DFT results

## amorphous InGaZnO_x (In/Ga/Zn molar ratio 2/1/2), Zn atom (bonded to 5 O at 2.01 to 2.40 Å), sample 5, generated by quenching, no defect introduced
LAK on r2SCAN geometries results
remark: such values missed their lab check; a learned potential made the glass
quadrupole coupling C_Q of ⁶⁷Zn: 17.3 MHz

## a single Fe adatom on Mo(110), with half a layer of O in threefold hollows (2×1), including any reaction with the surface
RPBE results
remark: the same calculation in r2SCAN+rVV10 missed its lab check; it reacts with the surface, and a lower structure may well be missing
binding energy against the free atom (positive if bound): 2.78 eV

## Co (space group Fm-3m), adsorbed atomic Cl on the (111) surface, unreconstructed, with the B step (close-packed, with a triangular microfacet), on the vicinal (332) surface with terraces 11.3 Å wide, one Cl per 7.3 Å of step, with Cl in the terrace's middle, in an fcc hollow, bonded to 3 Co of the terrace
DFT (PBEsol) results
remark: converged only to about 0.04 eV
change in the work function from the clean surface's: -0.13 eV

## H at the Σ9 (221)[1-10] symmetric tilt grain boundary in bcc W, one solute atom per 0.90 nm²
DFT (PBEsol) results
remark: only its sign in r2SCAN was checked against measurements
Rice-Wang change in the work of separation per solute atom (negative if embrittling) (solute left where the cleavage finds it): -0.57 eV

## an O vacancy with 2 N in place of 2 O beside it near the interface of amorphous Al2O3 on monolayer MoS2, 1.5 Å into the amorphous Al2O3 from interface 1
HSE06+D3(BJ) results
remark: one site in one model; a metastable level; includes a wider rearrangement of the stack; its depth differs with its charge; this method missed its lab check
transition level above valence band of monolayer MoS2 (+3/+2): 0.88 eV

## In replacing Cu at the (112)[1-10] STGB in θ-CuAl₂, solute swapped for a Cu atom 1.5 Å from the plane of the boundary, one per 0.83 nm² of boundary area
r2SCAN meta-GGA results
remark: not checked against measurements
segregation energy from a substitutional site in bulk CuAl2 (negative if bound): -0.29 eV

## single Ti adatom on the V(110) surface
transition-state theory on PBEsol results
remark: the same calculation in r2SCAN+rVV10 missed its lab check on barriers
rate per path of hopping in the second easiest direction (25 °C): 1.4e+10 s⁻¹
rate per path of hopping in the second easiest direction (100 °C): 4.2e+10 s⁻¹
rate per path of hopping in the second easiest direction (250 °C): 1.5e+11 s⁻¹

## zb-ZnS:Mg with Mg on 50% of cation sites, fully relaxed Zn₂₄Mg₂₄S₄₈ supercell, one special quasi-random structure
DFT (PBEsol) results
remark: not checked against measurements
energy relative to the wurtzite phase: 5.2 meV per formula unit

## Ga dangling bond (backed by two As and one O) with Ge in place of the Ga near the interface of Al2O3 on cation-terminated In0.5Ga0.5As(001), in In₀.₅Ga₀.₅As, 0.3 Å from the lower cation-terminated In₀.₅Ga₀.₅As(001)/Al₂O₃ interface (no. 2)
HISS results
remark: one site in one model; one charge is only metastable; the same calculation in HSE06 missed its lab check
transition level above valence band of In0.5Ga0.5As (0/-1): 2.11 eV

## Zn+Hf co-substituted Al₀.₇₅Sc₀.₂₅N in the zinc blende structure (cation site fractions: Zn 2.08%, Hf 2.08%), fully relaxed Al₃₄Sc₁₂HfZnN₄₈ supercell, one special quasi-random structure
HSE06 on r2SCAN+rVV10 geometries results
remark: not checked against measurements
highest filled level relative to the wurtzite phase's (aligned at the anions): 0.08 eV
lowest empty level relative to the wurtzite phase's (aligned at the anions): -0.96 eV

## the gas-phase oxidative addition Ru(CH3)Cp(CO) + CH3CH2I → Ru(C2H5)(CH3)CpI(CO)
ωB97M-V//ωB97X-D3(BJ) results
Eckart tunneling factor at the highest transition state (100 °C): 1.1
Eckart tunneling factor at the highest transition state (200 °C): 1.1
Eckart tunneling factor at the highest transition state (300 °C): 1.1
Eckart tunneling factor at the highest transition state (400 °C): 1

## zinc-blende SiGe (space group F-43m), Ag on Si's site, an ordered alloy, charge 0, spin 1/2, about Cs symmetry, nucleus: Ge with 3 Si at 2.38 to 2.40 Å and 1 Ag at 2.54 Å, with the most spin, mean of 2 alike
DD-PBE0 on HSE06 geometries results
remark: not the lowest state that a search found; not HSE06's ground state; may be spin-contaminated; sensitive to the k-mesh; rough, as it's sensitive to the k-mesh; the isotropic part lacks core polarization
isotropic ⁷³Ge hyperfine coupling a: -35.8 MHz
axial ⁷³Ge hyperfine coupling b (A∥ = a + 2b): -11.1 MHz

## LiTaO₃ (space group R3c), LiNbO₃-type phase, biaxial tension in (0001), εxx = εyy, σzz = 0, z normal to the plane
r2SCAN meta-GGA results
remark: the structure may change to another form before the highest stress; past the first instability in r2SCAN
lowest phonon frequency (over a small supercell's wavevectors without the translations, negative if imaginary, at 10.5% biaxial strain): -2.56 THz
lowest phonon frequency (over a small supercell's wavevectors without the translations, negative if imaginary, at 12% biaxial strain): -2.85 THz
lowest phonon frequency (over a small supercell's wavevectors without the translations, negative if imaginary, at 13.2% biaxial strain): -2.97 THz
lowest phonon frequency (over a small supercell's wavevectors without the translations, negative if imaginary, at 20% biaxial strain): -6.16 THz

## bare Cu(111) surface, Co atom (in C11H10Co2O5; bonded to 4 C, and to 3 Cu of the surface) of the adsorbed product of the step CCTBA → CO* + C11H10Co2O5* (CCTBA dissociates at its Co-C bond), θ = 1.14 nm⁻²
r2SCAN ΔSCF on r2SCAN+rVV10 geometries results
remark: not checked against measurements; the product may have lower forms; less sure for a transition metal in a compound
core-level Co 2p3/2 binding-energy shift (relative to Co bonded to 5 C and Co in gaseous CCTBA, after adding the adsorbate-free surface's work function): -2.73 eV
initial-state part of the Co 2p3/2 shift (relative to Co bonded to 5 C and Co in gaseous CCTBA, after adding the adsorbate-free surface's work function): -0.52 eV
final-state (screening) part of the Co 2p3/2 shift (relative to Co bonded to 5 C and Co in gaseous CCTBA, after adding the adsorbate-free surface's work function): -2.21 eV

## ZnTe (space group F-43m), interstitial hydrogen atom, orthorhombic C_2v center, charge q = -1
RPBE at r2SCAN's lattice results
mean distance from H to 2 Zn neighbours (for the defect's H, 64-site cell, one k-point): 1.751 Å

## reaction Rh(C2H4)2(Cp)* → Rh(C2H4)2* + (Cp)* on Rh(111) precovered with 7.6 CO per nm², surface cell area 1.57 nm²
optB88-vdW//rev-vdW-DF2 results
remark: the same calculation in rev-vdW-DF2 missed its lab check on clean surfaces' barriers; the clean surface's value is doubtful; DFT didn't follow the whole path
energy of the transition state less that on the clean surface, both relative to the gas: -0.69 eV

## a single Zr adatom on Al(100)
transition-state theory on r2SCAN+rVV10 results
remark: this method missed its lab check on barriers
rate per path of hopping in the easiest direction (25 °C): 0.87 s⁻¹
rate per path of hopping in the easiest direction (100 °C): 300 s⁻¹
rate per path of hopping in the easiest direction (250 °C): 230000 s⁻¹
rate per path of hopping in the easiest direction (400 °C): 9e+06 s⁻¹

## interstitial F at the coincidence interface of NiAl(110) with two sheets of graphene, most stable interstitial site, one solute atom per 1.04 nm², matched at 9:20 surface cells, rotated by 30°, graphene strained by 0.8% and -1.2%
r2SCAN+rVV10 results
remark: not checked against measurements; an idealized interface, with no sites tried inside the graphene
segregation energy from an interstitial site in bulk NiAl (negative if bound): -3.58 eV

## indium gallium oxide (amorphous, 1 In per 1 Ga), O atom (bonded to 1 In and 2 Ga at 1.79 to 2.09 Å), sample 7, generated by quenching, no defect introduced
LAK on r2SCAN geometries results
remark: such values missed their lab check; a learned potential made the glass
quadrupole coupling C_Q of ¹⁷O: 4.41 MHz

## amorphous InGaZnO_x (In/Ga/Zn molar ratio 1/4/1), Zn atom (bonded to 4 O; 3.89 Å from the defect) at an O vacancy with one H 3.1 Å away (charge -1; as H on metal; the missing O was bonded to 3 Ga; the metals nearest to the vacant site are Ga at 1.6 Å, Ga at 2.3 Å, Ga at 2.6 Å, Ga at 3.0 Å and Zn at 3.2 Å)
r2SCAN meta-GGA results
remark: such values missed their lab check; a learned potential made the glass; it may ionize in a larger cell; metals trap two of the electrons, and in HSE06 such forms are almost never as stable as charge +1; includes a lasting rearrangement of the glass
quadrupole coupling C_Q of ⁶⁷Zn: 23.4 MHz
field-gradient asymmetry η: 0.42

## the reaction AlI3* → AlI2* + I* on Al-terminated Ni2Al3(10-11)
harmonic transition-state theory on rev-vdW-DF2 results
remark: this method missed its lab check on barriers; it probably has a faster way to split
log10 of the forward rate constant in s⁻¹ (200 °C): 10.2
log10 of the forward rate constant in s⁻¹ (300 °C): 10.7
log10 of the forward rate constant in s⁻¹ (400 °C): 11.0
log10 of the backward rate constant in s⁻¹ (300 °C, per site at unit coverages): 9.6
log10 of the reaction probability per collision from the gas (300 °C): 0.0

## gallium zinc oxide (amorphous, 2 Ga per 1 Zn), O atom (bonded to 2 Ga and 1 Zn at 1.79 to 1.96 Å), sample 3, generated by quenching, no defect introduced
LAK on r2SCAN geometries results
remark: such values missed their lab check; a learned potential made the glass; the sign means little, as η is near 1
quadrupole coupling C_Q of ¹⁷O: -4.09 MHz

## isolated Ag adatom on the clean p(2×2) buckled-dimer Si(100) surface
transition-state theory on rev-vdW-DF2 with r2SCAN+rVV10's prefactor results
remark: the same calculation in r2SCAN+rVV10 missed its lab check on barriers
rate per path of hopping in the second easiest direction (25 °C): 91 s⁻¹
rate per path of hopping in the second easiest direction (100 °C): 13000 s⁻¹
rate per path of hopping in the second easiest direction (250 °C): 3.5e+06 s⁻¹
rate per path of hopping in the second easiest direction (400 °C): 7.9e+07 s⁻¹

## bare bixbyite In2O3(111), etch step Cl2(g) → Cl (on 1 In and 1 O) + Cl (on 2 In), with the surface's In-O parted (Cl2 breaking its Cl-Cl bond), 1.78 nm² cell
RPBE//r2SCAN+rVV10 results
remark: not checked against measurements; a barrierless path may exist; a lower path may exist
activation barrier (from the adsorbed state): 0.25 eV
transition-state energy (relative to the separated reactants): 0.32 eV
reverse barrier: 0.67 eV
overall barrier (largest rise from any state to a later one): 0.32 eV